PtAg5 in P-62m / BEEF-vdW / volume: 18 Å³/atom
GaTi2C in R3m, No. 160, +2% uniaxial strain along [1-100] / r²SCAN / volume: 14 Å³/atom
Bi3InTl2 in P4/mmm, No. 123 / PBEsol / volume: 29 Å³/atom
GaMn3 in Pm-3m, No. 221 / SevenNet-0 (machine-learned potential) / volume: 13 Å³/atom
Pt6CrV in P4/mmm, No. 123, +0.75% biaxial strain in the (001) plane / BEEF-vdW / volume: 15 Å³/atom
Sn2ZrS6 in P-31c, No. 163 / rev-vdW-DF2 / volume: 23 Å³/atom
Ti3Y5N8 in R-3m, No. 166, -0.8% uniaxial strain along [1-100] / N12 / volume: 12 Å³/atom
Ba4Mg3Cu in P4/mmm / PET-OMAD-S (machine-learned potential) / volume: 36 Å³/atom
As2SO2 in P1, No. 1 / HSE06+D3 / volume: 20 Å³/atom
Mo2Hf5 in I4/mmm, No. 139 / SevenNet-l3i5 (machine-learned potential) / volume: 21 Å³/atom
SrPbHf2O6 in Imm2, -0.75% biaxial strain in the (100) plane / PBEsol / volume: 13 Å³/atom
Mg2SiGeO6 in P1, No. 1, +0.75% uniaxial strain along [001] / PET-OMat-S (machine-learned potential) / volume: 11 Å³/atom
O in P42/mnm / PET-OMat-S+D3(BJ) (machine-learned potential) / volume: 20 Å³/atom
Al4AgNiCo2 in Pmm2, No. 25 / MACE-MPA-0 (machine-learned potential) / volume: 13 Å³/atom
ordered CoGa0.8Al0.2 in P4/mmm, No. 123, +0.75% uniaxial strain along [110] / r2SCAN+rVV10 / volume: 11 Å³/atom
InCoCa in Pnma, No. 62, at 1 GPa / r²SCAN / volume: 20 Å³/atom